DFT results

crystal	system	functional	remark	relative energy with respect to the monoclinic phase [meV per formula unit]
antipolar o-Hf0.5Zr0.5O2 (Pbca) with Sn substituted at 37.5% of the cation sites	unstressed, disorder represented by a single Sn12Hf10Zr10O64 quasirandom cell	PBEsol	not checked against measurements; the monoclinic phase is strongly distorted	50.0
antipolar o-HfO2 (Pbca) with Ge substituted at 25% of the cation sites	unstressed, disorder represented by a single Hf24Ge8O64 quasirandom cell	PBEsol	not checked against measurements; the monoclinic phase is strongly distorted	130.5
P42/nmc tetragonal ZrO2 containing 37.5% tin on the metal sites	unstressed, disorder represented by a single Zr20Sn12O64 quasirandom cell	r2SCAN	the same calculation in r2SCAN+rVV10 missed its lab check; the monoclinic phase is strongly distorted	55.0